| crystal | symmetry | case | method | result |
|---|---|---|---|---|
| (100)-oriented NiSnP surface | No. 14 | - | DFT-r2SCAN | ΔE_O* (r2SCAN) 0.34 eV; ΔE_C* (r2SCAN) 3.60 eV; r²SCAN adsorption energy difference ΔE_C* − ΔE_O* 3.261 eV |
| Y3Rh | Pnma | (010) surface | DFT-r2SCAN | ΔE_O* (r2SCAN) -3.87 eV; ΔE_C* (r2SCAN) 1.66 eV; r²SCAN adsorption energy difference ΔE_C* − ΔE_O* 5.523 eV |
| (11-20)-oriented CaCuSb surface | No. 194 | slab: large | DFT-r2SCAN | ΔE_O* (r2SCAN) -0.44 eV |
| (010)-oriented ZrTa3N6 surface | No. 26 | slab: large | DFT-r2SCAN | ΔE_O* (r2SCAN) 0.248 eV |